Computed values

Crystal, Space group, Functional, Lightness (L*), Redness (a*), Colour coordinate b*, Chroma (C*ab)
TiNi2Ru, "P4/mmm, #123", r2SCAN, 85, -1, 0.00, 1
BaMgCu2, "R-3m, #166", r2SCAN, 83, -1, 18, 18
Zr4C2As, "Cmcm, #63", r2SCAN, 70, 2, 1, 2
Zr2O, "P-3m1, #164", r2SCAN, 77, 1, 5, 5
Ti2Ge3Si, "C222_1, #20", r2SCAN, 76, 2, -2, 3
Sr3Cu2In4, "C2/m, #12", r2SCAN, 82, -1, 15, 15
Y3Ni7Cu2, "R-3m, #166", r2SCAN, 81, 1, 3, 3
Zr3Zn4In2, "C2/m, #12", r2SCAN, 74, 2, 6, 6
Ba2RhCu2, "R-3m, #166", r²SCAN+rVV10, 71, 1, -4, 4
WMoNi2P4, "P-6m2, #187", r2SCAN, 75, 1, -2, 2
HfZr2IrAg2Al3, "Amm2, #38", r2SCAN, 74, 0.00, -1, 1
Th(BH4)3, "Fm-3c, #226", r2SCAN, 20, 55, 0.00, 55